Relaxed structures from a DFT study of In on Ge's site next to N on Ge's site in Ge (Fd-3m)

They can include metastable forms and reference structures, such as a clean host or a free molecule. Learned potentials proposed many of the starting structures, and made any amorphous part.

A periodic cell (Ge214InN, charge -1, net moment 1 μB), relaxed in HSE06:
216
Lattice="-16.9712 0.0001 0 -0.0001 16.9732 0 0 0 -16.9735" pbc="T T T"
In -1.907 9.408 -16.481
Ge -16.433 11.854 -16.493
Ge -16.267 0.704 -16.268
Ge -10.621 0.693 -16.271
Ge -4.948 0.705 -16.267
Ge -13.423 3.523 -16.267
Ge -7.778 3.537 -16.272
Ge -2.12 3.542 -16.268
Ge -10.61 6.367 -16.267
Ge -4.92 6.394 -16.288
Ge -13.443 9.19 -16.263
Ge -7.773 9.195 -16.268
Ge -10.61 12.02 -16.268
Ge -13.474 14.814 -16.269
Ge -2.125 14.844 -16.263
Ge -7.792 14.864 -16.267
Ge -16.243 6.346 -16.24
Ge -4.969 12.044 -16.24
Ge -12.017 2.111 -14.853
Ge -6.363 2.124 -14.855
Ge -0.708 2.123 -14.854
Ge -14.827 4.929 -14.855
Ge -9.191 4.952 -14.855
Ge -3.529 4.968 -14.858
Ge -12.023 7.778 -14.851
Ge -6.346 7.786 -14.858
Ge -0.649 7.794 -14.866
Ge -14.935 10.591 -14.925
Ge -9.192 10.608 -14.854
Ge -3.521 10.667 -14.866
Ge -12.034 13.428 -14.856
Ge -0.725 13.352 -14.925
Ge -6.386 13.46 -14.855
Ge -14.859 16.253 -14.856
Ge -9.203 16.27 -14.853
Ge -3.537 16.265 -14.851
Ge -2.1 6.394 -13.467
Ge -4.92 9.215 -13.467
Ge -13.491 12.011 -13.49
Ge -16.276 14.796 -13.49
Ge -13.442 0.7 -13.44
Ge -7.78 0.708 -13.439
Ge -2.12 0.705 -13.439
Ge -16.263 3.538 -13.438
Ge -10.606 3.535 -13.439
Ge -4.943 3.544 -13.444
Ge -13.434 6.362 -13.434
Ge -7.771 6.372 -13.444
Ge -16.243 9.168 -13.418
Ge -10.61 9.195 -13.439
Ge -7.777 12.023 -13.438
Ge -2.147 12.044 -13.418
Ge -10.614 14.846 -13.44
Ge -4.953 14.853 -13.434
Ge -12.05 10.61 -12.05
Ge -0.706 16.237 -12.05
Ge -14.854 2.118 -12.024
Ge -9.193 2.122 -12.023
Ge -3.533 2.124 -12.024
Ge -12.019 4.95 -12.022
Ge -6.361 4.953 -12.026
Ge -0.712 4.962 -12.034
Ge -14.827 7.783 -12.001
Ge -9.191 7.782 -12.024
Ge -3.529 7.786 -12.041
Ge -6.353 10.603 -12.034
Ge -0.71 10.605 -12.04
Ge -14.859 13.428 -12.037
Ge -9.196 13.433 -12.024
Ge -3.533 13.46 -12.001
Ge -12.026 16.262 -12.024
Ge -6.365 16.268 -12.022
Ge -16.269 0.694 -10.621
Ge -10.609 0.705 -10.609
Ge -4.948 0.708 -10.607
Ge -13.439 3.536 -10.608
Ge -7.777 3.538 -10.61
Ge -2.115 3.537 -10.609
Ge -16.263 6.366 -10.61
Ge -10.606 6.367 -10.607
Ge -4.943 6.372 -10.616
Ge -13.423 9.195 -10.595
Ge -7.778 9.2 -10.609
Ge -2.12 9.195 -10.614
Ge -16.271 12.016 -10.616
Ge -10.621 12.018 -10.621
Ge -4.949 12.023 -10.61
Ge -13.443 14.844 -10.615
Ge -7.779 14.848 -10.608
Ge -2.12 14.864 -10.595
Ge -12.023 2.122 -9.194
Ge -6.364 2.122 -9.194
Ge -0.706 2.115 -9.188
Ge -14.854 4.952 -9.191
Ge -9.193 4.951 -9.194
Ge -3.533 4.952 -9.196
Ge -12.017 7.781 -9.183
Ge -6.363 7.782 -9.196
Ge -0.708 7.781 -9.195
Ge -14.853 10.609 -9.194
Ge -9.199 10.609 -9.188
Ge -3.534 10.607 -9.195
Ge -12.024 13.433 -9.197
Ge -6.363 13.433 -9.191
Ge -0.707 13.434 -9.194
Ge -14.854 16.263 -9.197
Ge -9.193 16.264 -9.194
Ge -3.534 16.27 -9.183
Ge -13.439 0.708 -7.78
Ge -7.777 0.705 -7.778
Ge -2.116 0.693 -7.766
Ge -16.269 3.549 -7.766
Ge -10.609 3.537 -7.778
Ge -4.948 3.535 -7.78
Ge -13.442 6.368 -7.772
Ge -7.78 6.367 -7.78
Ge -2.12 6.367 -7.777
Ge -16.267 9.196 -7.776
Ge -10.621 9.199 -7.766
Ge -4.948 9.195 -7.777
Ge -13.438 12.022 -7.779
Ge -7.766 12.018 -7.766
Ge -2.12 12.02 -7.776
Ge -16.265 14.85 -7.779
Ge -10.606 14.848 -7.78
Ge -4.947 14.846 -7.772
Ge -14.854 2.125 -6.362
Ge -9.193 2.122 -6.363
Ge -3.534 2.111 -6.369
Ge -6.365 4.949 -6.367
Ge -12.026 4.952 -6.361
Ge -14.859 7.784 -6.352
Ge -9.203 7.781 -6.369
Ge -3.537 7.778 -6.364
Ge -0.708 10.608 -6.356
Ge -14.846 13.441 -6.369
Ge -9.189 13.433 -6.362
Ge -3.532 13.428 -6.352
Ge -12.02 16.267 -6.366
Ge -6.363 16.262 -6.361
Ge -0.706 4.978 -6.337
Ge -12.045 10.608 -6.341
Ge -6.337 10.61 -6.337
Ge -0.707 16.242 -6.341
Ge -2.12 3.523 -4.963
Ge -4.953 6.362 -4.952
Ge -7.791 9.195 -4.963
Ge -16.257 12.03 -4.953
Ge -13.434 14.853 -4.952
Ge -16.265 0.707 -4.948
Ge -10.606 0.708 -4.947
Ge -4.947 0.7 -4.944
Ge -13.443 3.543 -4.943
Ge -7.779 3.536 -4.947
Ge -16.276 6.418 -4.895
Ge -10.614 6.368 -4.944
Ge -13.474 9.197 -4.913
Ge -2.125 9.19 -4.943
Ge -10.608 12.022 -4.949
Ge -4.897 12.011 -4.895
Ge -7.772 14.844 -4.943
Ge -2.118 14.814 -4.913
Ge -3.533 4.929 -3.559
Ge -6.386 7.782 -3.559
Ge -12.024 2.125 -3.532
Ge -6.363 2.118 -3.532
Ge -0.707 2.122 -3.533
Ge -14.859 4.964 -3.527
Ge -9.196 4.952 -3.532
Ge -12.034 7.784 -3.527
Ge -0.725 7.853 -3.451
Ge -14.899 10.621 -3.487
Ge -9.193 10.609 -3.533
Ge -3.462 10.591 -3.451
Ge -12.017 13.441 -3.54
Ge -6.35 13.428 -3.527
Ge -0.695 13.388 -3.487
Ge -14.846 16.27 -3.54
Ge -9.189 16.263 -3.532
Ge -3.532 16.253 -3.527
Ge -13.438 0.707 -2.121
Ge -7.766 0.694 -2.117
Ge -2.12 0.704 -2.119
Ge -16.271 3.544 -2.115
Ge -10.62 3.549 -2.117
Ge -4.949 3.538 -2.122
Ge -2.147 6.346 -2.143
Ge -13.491 6.418 -2.109
Ge -7.777 6.366 -2.122
Ge -10.61 9.196 -2.119
Ge -4.969 9.168 -2.143
Ge -13.433 12.03 -2.129
Ge -7.771 12.016 -2.115
Ge -10.608 14.85 -2.121
Ge -4.897 14.796 -2.109
Ge -16.257 14.854 -2.129
Ge -16.433 9.42 -1.953
Ge -1.895 11.854 -1.953
Ge -3.521 7.794 -0.766
N -0.577 10.738 -0.837
Ge -14.853 2.122 -0.707
Ge -9.199 2.115 -0.708
Ge -3.534 2.123 -0.706
Ge -12.05 4.978 -0.709
Ge -6.353 4.962 -0.702
Ge -0.71 4.967 -0.704
Ge -9.192 7.781 -0.706
Ge -14.935 7.853 -0.69
Ge -12.03 10.608 -0.707
Ge -6.348 10.605 -0.704
Ge -14.899 13.388 -0.72
Ge -9.193 13.434 -0.707
Ge -3.462 13.352 -0.69
Ge -12.045 16.242 -0.707
Ge -6.337 16.238 -0.709
Ge -0.708 16.257 -0.707

A periodic cell (Ge214InN), relaxed in HSE06:
216
Lattice="-16.9712 0.0001 0 -0.0001 16.9732 0 0 0 -16.9735" pbc="T T T"
Ge -1.957 9.359 -16.513
In -16.459 11.827 -16.462
Ge -16.265 0.702 -16.267
Ge -10.607 0.707 -16.271
Ge -4.962 0.72 -16.267
Ge -13.437 3.537 -16.268
Ge -2.119 3.536 -16.268
Ge -7.762 3.552 -16.271
Ge -16.259 6.358 -16.262
Ge -10.594 6.353 -16.267
Ge -4.911 6.404 -16.267
Ge -7.778 9.196 -16.268
Ge -10.612 12.022 -16.267
Ge -4.957 12.028 -16.261
Ge -13.462 14.825 -16.282
Ge -7.778 14.85 -16.268
Ge -13.41 9.174 -16.237
Ge -2.141 14.877 -16.237
Ge -12.02 2.121 -14.854
Ge -6.368 2.132 -14.854
Ge -0.706 2.12 -14.854
Ge -9.182 4.947 -14.853
Ge -3.526 4.962 -14.858
Ge -11.997 7.754 -14.852
Ge -6.353 7.789 -14.858
Ge -0.67 7.868 -14.933
Ge -14.856 10.543 -14.858
Ge -9.195 10.609 -14.854
Ge -3.447 10.646 -14.933
Ge -12.035 13.432 -14.857
Ge -0.773 13.431 -14.858
Ge -14.855 16.252 -14.857
Ge -9.193 16.267 -14.854
Ge -3.561 16.29 -14.852
Ge -14.844 4.947 -14.846
Ge -6.368 13.443 -14.846
Ge -2.114 6.429 -13.499
Ge -4.886 9.202 -13.499
Ge -13.462 12.008 -13.464
Ge -16.279 14.826 -13.464
Ge -13.441 0.702 -13.443
Ge -7.779 0.71 -13.438
Ge -2.121 0.706 -13.438
Ge -16.265 3.537 -13.439
Ge -10.604 3.536 -13.438
Ge -4.944 3.544 -13.441
Ge -13.431 6.363 -13.433
Ge -7.77 6.371 -13.441
Ge -16.234 9.175 -13.412
Ge -10.608 9.194 -13.438
Ge -7.778 12.021 -13.439
Ge -2.141 12.053 -13.412
Ge -10.613 14.846 -13.443
Ge -4.952 14.856 -13.433
Ge -0.706 4.985 -12.057
Ge -6.33 10.61 -12.057
Ge -14.852 2.121 -12.022
Ge -9.193 2.122 -12.023
Ge -3.532 2.125 -12.025
Ge -12.019 4.949 -12.021
Ge -6.361 4.954 -12.025
Ge -14.85 7.754 -11.999
Ge -9.19 7.783 -12.025
Ge -3.525 7.79 -12.036
Ge -12.032 10.613 -12.033
Ge -0.704 10.612 -12.037
Ge -14.855 13.432 -12.037
Ge -9.193 13.435 -12.022
Ge -3.561 13.437 -11.999
Ge -12.023 16.265 -12.024
Ge -6.366 16.269 -12.021
Ge -0.703 16.256 -12.033
Ge -16.269 0.708 -10.609
Ge -10.608 0.707 -10.609
Ge -4.947 0.709 -10.607
Ge -13.436 3.536 -10.606
Ge -7.777 3.538 -10.609
Ge -2.117 3.552 -10.626
Ge -16.265 6.353 -10.596
Ge -10.606 6.368 -10.607
Ge -4.944 6.372 -10.617
Ge -13.436 9.194 -10.61
Ge -7.762 9.198 -10.626
Ge -2.114 9.202 -10.615
Ge -16.265 12.022 -10.614
Ge -10.607 12.018 -10.609
Ge -4.962 12.022 -10.596
Ge -13.441 14.846 -10.614
Ge -7.779 14.851 -10.606
Ge -2.121 14.851 -10.61
Ge -12.021 2.122 -9.194
Ge -6.363 2.121 -9.195
Ge -0.708 2.129 -9.186
Ge -14.851 4.947 -9.184
Ge -9.193 4.951 -9.195
Ge -3.533 4.952 -9.2
Ge -12.023 7.783 -9.191
Ge -6.363 7.782 -9.2
Ge -0.708 7.782 -9.196
Ge -14.852 10.609 -9.196
Ge -9.185 10.608 -9.186
Ge -3.534 10.608 -9.196
Ge -12.021 13.436 -9.195
Ge -6.368 13.436 -9.184
Ge -0.707 13.435 -9.196
Ge -14.852 16.267 -9.195
Ge -9.193 16.267 -9.194
Ge -3.532 16.264 -9.191
Ge -13.436 0.71 -7.78
Ge -7.777 0.707 -7.778
Ge -2.117 0.69 -7.763
Ge -10.608 3.538 -7.778
Ge -4.947 3.534 -7.782
Ge -16.268 3.553 -7.763
Ge -13.438 6.371 -7.772
Ge -7.781 6.368 -7.782
Ge -2.121 6.365 -7.783
Ge -16.266 9.196 -7.78
Ge -10.624 9.198 -7.763
Ge -4.95 9.195 -7.783
Ge -13.437 12.022 -7.779
Ge -7.762 12.019 -7.763
Ge -2.119 12.021 -7.78
Ge -4.944 14.849 -7.772
Ge -16.265 14.85 -7.779
Ge -10.604 14.851 -7.78
Ge -14.851 2.132 -6.369
Ge -9.193 2.121 -6.365
Ge -3.533 2.116 -6.364
Ge -6.368 4.947 -6.369
Ge -12.023 4.954 -6.362
Ge -14.856 7.789 -6.354
Ge -9.198 7.782 -6.364
Ge -3.546 7.769 -6.378
Ge -0.708 10.607 -6.362
Ge -14.844 13.443 -6.37
Ge -9.182 13.436 -6.369
Ge -3.526 13.431 -6.354
Ge -12.019 16.269 -6.367
Ge -6.361 16.265 -6.362
Ge -0.71 4.976 -6.34
Ge -12.055 10.61 -6.33
Ge -6.339 10.605 -6.34
Ge -0.706 16.232 -6.33
Ge -16.265 0.721 -4.963
Ge -2.121 3.533 -4.951
Ge -4.955 6.36 -4.956
Ge -7.781 9.195 -4.951
Ge -2.134 9.181 -4.969
Ge -16.259 12.028 -4.958
Ge -10.594 12.022 -4.963
Ge -13.431 14.856 -4.953
Ge -10.606 0.709 -4.948
Ge -4.943 0.699 -4.944
Ge -13.438 3.544 -4.945
Ge -7.781 3.534 -4.948
Ge -16.264 6.404 -4.912
Ge -10.616 6.371 -4.944
Ge -13.497 9.201 -4.887
Ge -4.911 12.022 -4.912
Ge -7.771 14.849 -4.945
Ge -2.114 14.79 -4.887
Ge -11.997 13.437 -3.562
Ge -14.85 16.29 -3.562
Ge -12.023 2.125 -3.532
Ge -6.363 2.116 -3.533
Ge -0.708 2.121 -3.534
Ge -3.546 4.938 -3.546
Ge -14.856 4.962 -3.526
Ge -9.198 4.952 -3.533
Ge -12.033 7.79 -3.525
Ge -6.377 7.769 -3.546
Ge -0.742 7.821 -3.495
Ge -9.194 10.608 -3.534
Ge -3.494 10.573 -3.495
Ge -6.353 13.431 -3.526
Ge -9.19 16.264 -3.532
Ge -3.525 16.254 -3.525
Ge -14.931 10.646 -3.448
Ge -0.67 13.356 -3.448
Ge -13.436 0.706 -2.122
Ge -7.762 0.69 -2.118
Ge -2.114 0.701 -2.114
Ge -16.266 3.537 -2.12
Ge -4.95 3.533 -2.121
Ge -10.624 3.553 -2.118
Ge -2.133 6.348 -2.134
Ge -13.497 6.429 -2.114
Ge -7.781 6.365 -2.121
Ge -10.613 9.202 -2.114
Ge -4.967 9.182 -2.134
Ge -7.778 12.021 -2.12
Ge -13.409 12.052 -2.142
Ge -4.886 14.79 -2.114
Ge -16.235 14.878 -2.142
Ge -10.608 14.851 -2.122
Ge -16.51 9.359 -1.957
Ge -1.957 11.776 -1.957
N -0.84 10.476 -0.84
Ge -14.856 13.431 -0.774
Ge -14.852 2.12 -0.707
Ge -9.185 2.129 -0.708
Ge -3.534 2.121 -0.708
Ge -12.055 4.985 -0.706
Ge -6.339 4.976 -0.71
Ge -0.708 4.954 -0.708
Ge -9.194 7.782 -0.708
Ge -3.494 7.821 -0.743
Ge -14.931 7.868 -0.67
Ge -12.035 10.612 -0.704
Ge -6.361 10.608 -0.708
Ge -9.195 13.435 -0.707
Ge -3.447 13.356 -0.67
Ge -6.33 16.232 -0.706
Ge -12.032 16.256 -0.703
Ge -0.704 16.252 -0.704

A periodic cell (Ge214InN), relaxed in HSE06:
216
Lattice="-16.9712 0.0001 0 -0.0001 16.9732 0 0 0 -16.9735" pbc="T T T"
In -1.926 9.389 -16.462
Ge -16.429 11.858 -16.513
Ge -16.266 0.707 -16.268
Ge -10.623 0.691 -16.27
Ge -4.949 0.706 -16.268
Ge -13.424 3.523 -16.267
Ge -7.779 3.536 -16.271
Ge -2.121 3.541 -16.267
Ge -10.608 6.366 -16.268
Ge -4.924 6.391 -16.281
Ge -13.429 9.189 -16.261
Ge -7.773 9.194 -16.267
Ge -10.608 12.02 -16.268
Ge -13.474 14.813 -16.267
Ge -7.792 14.864 -16.267
Ge -2.127 14.858 -16.261
Ge -16.245 6.339 -16.237
Ge -4.976 12.042 -16.237
Ge -12.018 2.111 -14.853
Ge -6.365 2.122 -14.854
Ge -0.708 2.123 -14.854
Ge -14.824 4.926 -14.852
Ge -9.192 4.95 -14.854
Ge -3.531 4.964 -14.857
Ge -6.351 7.784 -14.857
Ge -0.642 7.786 -14.858
Ge -14.938 10.571 -14.933
Ge -9.191 10.607 -14.854
Ge -3.53 10.674 -14.858
Ge -0.745 13.349 -14.933
Ge -12.033 13.427 -14.858
Ge -6.389 13.463 -14.852
Ge -14.86 16.255 -14.858
Ge -9.204 16.27 -14.853
Ge -12.017 7.774 -14.846
Ge -3.542 16.27 -14.846
Ge -2.106 6.391 -13.464
Ge -4.924 9.209 -13.464
Ge -13.5 12.015 -13.499
Ge -16.272 14.788 -13.499
Ge -13.442 0.699 -13.44
Ge -7.782 0.707 -13.438
Ge -2.12 0.706 -13.439
Ge -16.264 3.537 -13.438
Ge -10.607 3.533 -13.438
Ge -4.945 3.542 -13.443
Ge -13.433 6.361 -13.433
Ge -7.773 6.37 -13.443
Ge -16.245 9.164 -13.412
Ge -10.608 9.195 -13.439
Ge -7.777 12.022 -13.438
Ge -2.151 12.042 -13.412
Ge -10.615 14.845 -13.44
Ge -4.955 14.854 -13.433
Ge -12.056 10.607 -12.057
Ge -0.709 16.231 -12.057
Ge -14.854 2.119 -12.025
Ge -9.193 2.121 -12.022
Ge -3.534 2.122 -12.022
Ge -12.02 4.948 -12.021
Ge -6.363 4.952 -12.024
Ge -0.712 4.961 -12.033
Ge -14.825 7.779 -11.999
Ge -9.192 7.781 -12.022
Ge -3.531 7.784 -12.037
Ge -6.354 10.604 -12.033
Ge -0.711 10.605 -12.037
Ge -14.861 13.426 -12.035
Ge -9.196 13.433 -12.025
Ge -3.536 13.462 -11.999
Ge -12.024 16.263 -12.024
Ge -6.367 16.268 -12.021
Ge -16.268 0.691 -10.626
Ge -10.608 0.706 -10.609
Ge -4.95 0.707 -10.606
Ge -13.439 3.535 -10.607
Ge -7.778 3.537 -10.609
Ge -2.117 3.536 -10.608
Ge -16.264 6.366 -10.61
Ge -10.607 6.365 -10.606
Ge -4.945 6.37 -10.614
Ge -13.424 9.195 -10.595
Ge -7.779 9.198 -10.608
Ge -2.121 9.194 -10.614
Ge -16.272 12.015 -10.615
Ge -10.623 12.019 -10.626
Ge -4.949 12.022 -10.61
Ge -13.442 14.845 -10.617
Ge -7.78 14.848 -10.607
Ge -2.121 14.863 -10.595
Ge -12.022 2.122 -9.195
Ge -6.365 2.121 -9.194
Ge -0.707 2.114 -9.186
Ge -9.193 4.95 -9.194
Ge -3.534 4.95 -9.195
Ge -14.854 4.953 -9.191
Ge -12.018 7.781 -9.183
Ge -6.365 7.781 -9.195
Ge -0.708 7.781 -9.196
Ge -14.852 10.609 -9.195
Ge -9.2 10.609 -9.186
Ge -3.534 10.607 -9.196
Ge -12.023 13.434 -9.2
Ge -6.362 13.433 -9.191
Ge -0.707 13.435 -9.195
Ge -14.853 16.265 -9.2
Ge -9.192 16.265 -9.195
Ge -3.534 16.27 -9.183
Ge -13.438 0.71 -7.782
Ge -7.778 0.706 -7.778
Ge -2.117 0.691 -7.763
Ge -10.608 3.537 -7.778
Ge -4.95 3.533 -7.78
Ge -16.268 3.553 -7.763
Ge -13.442 6.368 -7.772
Ge -7.782 6.365 -7.78
Ge -2.12 6.366 -7.779
Ge -16.266 9.196 -7.779
Ge -10.623 9.198 -7.763
Ge -4.949 9.195 -7.779
Ge -13.436 12.022 -7.783
Ge -7.762 12.019 -7.763
Ge -2.12 12.02 -7.779
Ge -10.605 14.849 -7.782
Ge -4.947 14.845 -7.772
Ge -16.265 14.852 -7.783
Ge -14.853 2.127 -6.364
Ge -9.192 2.122 -6.364
Ge -3.534 2.111 -6.369
Ge -6.367 4.948 -6.367
Ge -12.024 4.952 -6.362
Ge -14.86 7.786 -6.354
Ge -9.203 7.781 -6.369
Ge -3.542 7.774 -6.369
Ge -0.706 10.609 -6.362
Ge -14.84 13.447 -6.378
Ge -9.187 13.434 -6.364
Ge -3.53 13.427 -6.354
Ge -12.018 16.27 -6.369
Ge -6.363 16.263 -6.362
Ge -0.709 4.984 -6.33
Ge -12.047 10.611 -6.34
Ge -6.33 10.607 -6.33
Ge -0.704 16.24 -6.34
Ge -16.265 0.71 -4.951
Ge -2.121 3.523 -4.963
Ge -4.954 6.361 -4.953
Ge -7.792 9.195 -4.963
Ge -2.127 9.189 -4.957
Ge -16.252 12.035 -4.968
Ge -10.604 12.022 -4.951
Ge -13.431 14.856 -4.956
Ge -10.605 0.71 -4.948
Ge -4.947 0.699 -4.945
Ge -13.442 3.545 -4.944
Ge -7.78 3.535 -4.947
Ge -16.272 6.426 -4.887
Ge -10.615 6.368 -4.945
Ge -13.474 9.194 -4.912
Ge -4.889 12.015 -4.887
Ge -7.77 14.845 -4.944
Ge -2.121 14.813 -4.912
Ge -3.536 4.926 -3.562
Ge -6.388 7.779 -3.562
Ge -12.023 2.127 -3.533
Ge -6.362 2.119 -3.532
Ge -0.707 2.123 -3.534
Ge -14.861 4.963 -3.525
Ge -9.196 4.953 -3.532
Ge -12.033 7.786 -3.526
Ge -14.891 10.644 -3.495
Ge -9.192 10.609 -3.534
Ge -12.009 13.447 -3.546
Ge -6.352 13.426 -3.525
Ge -0.672 13.396 -3.495
Ge -14.84 16.279 -3.546
Ge -9.187 16.265 -3.533
Ge -3.53 16.255 -3.526
Ge -0.745 7.86 -3.448
Ge -3.455 10.571 -3.448
Ge -13.436 0.71 -2.121
Ge -7.761 0.691 -2.118
Ge -2.12 0.707 -2.119
Ge -16.272 3.542 -2.114
Ge -4.949 3.537 -2.122
Ge -10.623 3.553 -2.118
Ge -2.151 6.339 -2.141
Ge -13.5 6.426 -2.114
Ge -7.777 6.366 -2.121
Ge -10.607 9.196 -2.119
Ge -4.976 9.164 -2.141
Ge -13.418 12.035 -2.134
Ge -7.772 12.015 -2.114
Ge -4.889 14.788 -2.114
Ge -16.252 14.869 -2.134
Ge -10.604 14.851 -2.121
Ge -16.429 9.44 -1.957
Ge -1.875 11.858 -1.957
Ge -3.53 7.785 -0.773
N -0.574 10.741 -0.84
Ge -14.852 2.123 -0.708
Ge -9.2 2.114 -0.708
Ge -3.534 2.123 -0.707
Ge -12.056 4.984 -0.706
Ge -6.354 4.961 -0.703
Ge -0.711 4.965 -0.704
Ge -9.191 7.781 -0.707
Ge -14.938 7.86 -0.67
Ge -12.024 10.609 -0.708
Ge -6.35 10.605 -0.704
Ge -3.455 13.349 -0.67
Ge -14.891 13.396 -0.743
Ge -9.192 13.435 -0.708
Ge -12.047 16.24 -0.71
Ge -6.33 16.231 -0.706
Ge -0.707 16.263 -0.708
